HSE06 run on Ag2C2CaO6 (No. 148), Pb_Ag, 1 in 8 finished: calculated largest gap near E_F = 1.853 eV, calculated E_gap (HOMO-LUMO) = 0.806 eV, total magnetic moment per cell = 0.999 μ_B, maximum local spin moment = 0.199 μ_B
r2SCAN+D4 run on AlLa2Si (No. 11), (100) surface, 11.7 Å film finished: surface energy = 1.22 J/m2
sX-LDA run on LiO8V3 (No. 11), Ge_V (5-fold site), 1 in 12 finished: calculated largest gap near E_F = 3.015 eV, calculated E_gap (HOMO-LUMO) = 3.015 eV, total magnetic moment per cell = 1 μ_B, maximum local spin moment = 0.852 μ_B
PBEsol run on Sc2ZrIn (I-4m2) finished: volume per atom = 21.7 Å^3/atom
PBEsol run on CdSe3Te2Zn4 (No. 44) finished: v_t (polycrystal) = 2.022 km/s, Θ_D (elastic) = 228.6 K
optB88-vdW run on Al5As3BN3 (No. 156), Se_As (site 3 of 3), 1 in 12 finished: D(E) averaged from about 0.4 eV below to about 0.4 eV above E_F = 0.117 states/eV per atom
HISS run on Cs3O2S2V (No. 44), (100) surface, 13.0 Å film finished: electron affinity (EA) = 1.51 eV
r2SCAN0+SOC run on PtS2SnTe2 (No. 6), neutral S_i, 24-atom cell finished: calculated largest gap near E_F = 1.258 eV, calculated E_gap (HOMO-LUMO) = 1.258 eV